Within r2SCAN shifted to the HSE06 gap, triclinic AsSO5 (P-1, No. 2) is found to have a refractive index at long wavelengths of 1.97, an electronic permittivity of 3.86, a refractive index at 589 nm of 2.05, a birefringence at long wavelengths of 0.267, a birefringence at 589 nm of 0.366 and a Abbe number of 13.